According to DFT (r2SCAN), monoclinic Dy2MoO6 (C2/c, no. 15) has a DOS effective mass m_d* of the conduction band of 11 m₀, a conduction band effective density of states N_c at 300 K of 8.9e+20 per cm³, a ΔE to next CB of 0.00 eV, a hole effective mass m_p* of 2.3 m₀, a hole DOS mass m_dh of 5.9 m₀ and a valence band effective density of states N_v at 300 K of 3.6e+20 per cm³.
According to DFT (r2SCAN), orthorhombic NaCa4(BO3)3 (Ama2, no. 40) has a DOS effective mass m_d* of the conduction band of 0.58 m₀, a conduction band effective density of states N_c at 300 K of 1.1e+19 per cm³, a ΔE to next CB of 0.99 eV, a hole effective mass m_p* of 8.5 m₀, a hole DOS mass m_dh of 9.1 m₀ and a valence band effective density of states N_v at 300 K of 6.9e+20 per cm³.